FeCo3Ni3 in I4mm was studied in r2SCAN with spin-orbit coupling, self-consistent, where its self-consistent anisotropy constant K in r2SCAN equals -0.48 MJ/m³ and its self-consistent anisotropy energy per magnetic atom in r2SCAN equals -0.032 meV.

W2Mn3Si in P63/mmc was studied in r2SCAN with spin-orbit coupling, self-consistent, where its self-consistent anisotropy constant K in r2SCAN equals 6.03 MJ/m³ and its self-consistent anisotropy energy per magnetic atom in r2SCAN equals 0.9539 meV.

MnFeCo2 in Fm-3m was studied in the calculation of magnetocrystalline anisotropy (cubic symmetry alone, to second order), where its self-consistent anisotropy constant K in r2SCAN equals 0.00 MJ/m³, its self-consistent anisotropy energy per magnetic atom in r2SCAN equals 0.000 meV, its self-consistent anisotropy field in r2SCAN equals 0.0 T, its self-consistent bound on the energy product in r2SCAN equals 0 kJ/m³ and its self-consistent magnetic hardness κ in r2SCAN equals 0.00.

Within r2SCAN with spin-orbit coupling, self-consistent, MnNi2 in Cmmm is found to have a self-consistent anisotropy constant K in r2SCAN of 0.232 MJ/m³ and a self-consistent anisotropy energy per magnetic atom in r2SCAN of 0.017 meV.

Within r2SCAN with spin-orbit coupling, self-consistent, Fe6CoAl in R-3m is found to have a self-consistent anisotropy constant K in r2SCAN of 0.20 MJ/m³ and a self-consistent anisotropy energy per magnetic atom in r2SCAN of 0.017 meV.

Within r2SCAN with spin-orbit coupling, self-consistent, MgMnO3 ilmenite is found to have a self-consistent anisotropy constant K in r2SCAN of 0.17 MJ/m³ and a self-consistent anisotropy energy per magnetic atom in r2SCAN of 0.052 meV.

Within r2SCAN with spin-orbit coupling, self-consistent, Fe2Ni9Cu in P4/mmm is found to have a self-consistent anisotropy constant K in r2SCAN of -0.32 MJ/m³ and a self-consistent anisotropy energy per magnetic atom in r2SCAN of -0.024 meV.

CoZn3 in P63/mmc was studied in r2SCAN with spin-orbit coupling, self-consistent, where its self-consistent anisotropy constant K in r2SCAN equals -0.24 MJ/m³ and its self-consistent anisotropy energy per magnetic atom in r2SCAN equals -0.076 meV.

Within r2SCAN with spin-orbit coupling, self-consistent, Fe3Ni4Ga in I4/mmm is found to have a self-consistent anisotropy constant K in r2SCAN of -0.84 MJ/m³ and a self-consistent anisotropy energy per magnetic atom in r2SCAN of -0.069 meV.

Ti3VSe6 in R-3 was studied in r2SCAN with spin-orbit coupling, self-consistent, where its self-consistent anisotropy constant K in r2SCAN equals -0.15 MJ/m³ and its self-consistent anisotropy energy per magnetic atom in r2SCAN equals -0.050 meV.

Ta2FeB2 in P4/mbm was studied in r2SCAN with spin-orbit coupling, self-consistent, where its self-consistent anisotropy constant K in r2SCAN equals -3.37 MJ/m³ and its self-consistent anisotropy energy per magnetic atom in r2SCAN equals -1.1842 meV.

Fe2MnGa in I4/mmm was studied in r2SCAN with spin-orbit coupling, self-consistent, where its self-consistent anisotropy constant K in r2SCAN equals 0.47 MJ/m³ and its self-consistent anisotropy energy per magnetic atom in r2SCAN equals 0.052 meV.